monoclinic Ca2InSbO6 [C2/m]
functional: DFT (LDA)
remark: doubtful: it includes the strain energy of another functional's geometry
formation energy: -2.57 eV/atom

tetragonal ordered Ta2.5Nb0.5Si [P-4m2]
functional: AM05
formation energy: -0.35 eV/atom